DFT results

* tetragonal GaNaTe2 in I4/mcm: WC (remark: doubtful: the gap is so narrow that the bands may be crossed or inverted) computed smallest direct gap 0.190 eV
* trigonal lithium hexafluorozirconate in P-31m, under biaxial strain of -0.5% in the (0001) plane: DFT-PBEsol computed smallest direct gap 6.953 eV
* orthorhombic ordered In0.5Al0.5N in Pmn21: mBJ computed smallest direct gap 2.044 eV; vs lab value: In0.5Al0.5N (alloy, wurtzite, P63mc): optical gap = 2.56 eV (film, sputtered on sapphire, degenerate n-type 10^20-10^21 cm-3, Burstein-Moss shifted)
* trigonal GST-147, under biaxial strain of -1.2% in the (0001) plane: HSE06@PBE (remark: doubtful: the step to a band edge, which was taken from another method's bands, may not hold here) computed smallest direct gap 0.368 eV
* orthorhombic ordered Si0.25Ge0.75O2 in Immm: DFT (LDA) computed smallest direct gap 1.996 eV
* monoclinic ordered GeS0.5Te0.5 in Cm, under biaxial strain of +1% in the (001) plane: DFT-r2SCAN computed smallest direct gap 0.767 eV
* hexagonal silver chloride in P63mc: HSE06@PBE computed smallest direct gap 2.612 eV; vs lab value: AgCl (Fm-3m): smallest direct gap = 5.15 eV
* rhombohedral MoSTe in R3m: PBE+D3(BJ) computed smallest direct gap 1.270 eV
* orthorhombic PbSnSi2O8 in Pmmm: HSE06@PBE computed smallest direct gap 2.640 eV
* orthorhombic ordered Hf0.75Ti0.25O2 in Cmmm, using the Hf3ZrO8 cell parameters: DFT-HSE06 computed smallest direct gap 3.146 eV
* HgCl in I4/mmm: rev-vdW-DF2 computed smallest direct gap 2.825 eV
* cubic potassium hexabromostannate in Fm-3m: PBE0@PBE computed smallest direct gap 2.994 eV
* NaLi2F3 in P2/m, +1% biaxial strain in the (010) plane: HSE06@PBE computed smallest direct gap 9.714 eV
* rhombohedral ordered GaP0.6As0.4 in R3m: DFT-PBEsol computed smallest direct gap 1.027 eV; vs lab value: GaP0.6As0.4 (alloy, F-43m): smallest direct gap = 2.16 eV (polycrystal, 1e+17 carriers per cm³, 300 K, electroreflectance)
* InAlO3 in Imma, +1% biaxial strain in the (010) plane: DFT-PBE computed smallest direct gap 1.629 eV
* rhombohedral MoAsF in R3m, [1-100] axis strained uniaxially by +0.75%: PBE+D3(BJ) computed smallest direct gap 1.307 eV